Task: estimate the r2SCAN result for monoclinic Ti₃Rb₂O₇ in C2/m.
Answer: calculated density 3.75 g cm⁻³ and energy of cohesion 5.92 eV atom⁻¹

Task: estimate the r2SCAN result for monoclinic WPbSr₂O₆ in P2₁/c.
Answer: calculated density 7.34 g cm⁻³, decomposition energy ΔE_d (compound minus competing phases) 67 meV/atom and energy of cohesion 5.69 eV atom⁻¹

Q: What does PBEsol give for AuCu3-type Sn₃Pr?
A: The calculated density is 7.85 g cm⁻³ and the DOS at E_F is 0.64 per eV per atom.

Q: What does r2SCAN give for Cs3Ga8Bi in I-4m2?
A: The calculated density is 5.47 g cm⁻³, the decomposition energy ΔE_d (compound minus competing phases) is 100 meV/atom, the energy of cohesion is 2.41 eV atom⁻¹ and the DOS at E_F is 0.24 per eV per atom.